Simulation summary

WSSe [Cm], 2D sheet, 2 layers by GGA-PBE (remark: doubtful) → electron effective mass 0.73 electron masses
hcp aluminum (11-20) surface [P63/mmc], 21.5 Å film by GGA-PBEsol → work function 4.2 eV; vs experimental value: Al (phase not stated): work function = 4.2 eV (value at 0 K)
PtTe [R-3m] by DFT-LDA (remark: doubtful: it includes the strain energy of another functional's geometry) → formation energy -0.3 eV per atom
Ga2AlN2P [P3m1], oxygen atom occupying a nitrogen lattice site (O_N) (site 4 of 4), 1 in 12 by GGA-PBE → lattice constant a 3.422 Å, lattice constant c 16.89 Å, mean distance from the doped site to its 4 nearest neighbours 2.107 Å, change in volume per atom 1.292 %
TaSiC2 [P3m1], aluminum atom occupying a silicon lattice site (Al_Si) (site 3 of 3), 11.1% Al by GGA-PBE → lattice constant a 3.242 Å, lattice constant c 16.53 Å, mean distance from the doped site to its 4 nearest neighbours 2.055 Å, change in volume per atom 0.793 %
Si3H, 2D sheet, with Br for the outermost H by DFT-LDA → calculated band gap 0.7 eV
LiHS [Pmc21] by HSE06 hybrid DFT → calculated widest gap near the Fermi level 4.654 eV, calculated gap between filled and empty levels 4.654 eV
SnGeO4 [Cmmm], neutral oxygen monovacancy (V_O) (next to 2 Ge and 1 Sn), 24-atom cell by GGA-PBEsol → mean outward shift of the defect site's first shell of neighbours -0.172 Å, largest shift of a host atom 0.761 Å